At the HSE level, an O atom (bonded to 3 Ga at 1.84 to 1.96 Å; 5.1 Å into the β-Ga2O3 from the interface) in a stack of amorphous SiO2 on the (001) surface of β-Ga2O3 (remark: one small model of the interface) shows a q_IAO(O) in the ground state of -0.77 e.
According to HSE, an O atom (bonded to 1 Si at 1.66 Å, 1 Al at 1.84 Å and 1 Zr at 2.24 Å; bonded to the added Al; 0.1 Å into the orthorhombic Hf0.5Zr0.5O2 from the interface) at an O vacancy with 2 Al in place of Zr and Hf beside it (charge 0; 1.2 Å into the orthorhombic Hf0.5Zr0.5O2 from the interface) in a stack of orthorhombic Hf0.5Zr0.5O2(100) on amorphous SiO2 (remark: one small model of the interface; the alloy is an ordered stand-in) has a q_IAO(O) in the ground state of -0.88 e.
At the HSE level, an O atom (bonded to 4 Zr at 2.18 to 2.44 Å; 4.6 Å from the defect's centre; 5.4 Å into the amorphous ZrO2 from the other interface) at an O vacancy (charge +1; spin moment 1 μB; 5.6 Å into the amorphous ZrO2 from the interface) in a stack of a-ZrO2/a-Al2O3 stack (remark: one small model of the interface; includes a wider rearrangement of the stack) shows a q_IAO(O) in the ground state of -0.85 e.
According to HSE, an O atom (bonded to 2 Si at 1.62 to 1.68 Å with an angle of 132°; 3.5 Å from the defect's centre; 0.8 Å into the amorphous SiO2 from the Si/SiO2 interface at the channel's upper face) at a Si dangling bond (backed by three Si) (charge -1; 0.2 Å into the Si from the Si/SiO2 interface at the channel's upper face) in a stack of Al2O3/SiO2 (IL)/Si(001) (remark: one small model of the interface) has a q_IAO(O) in the ground state of -0.91 e.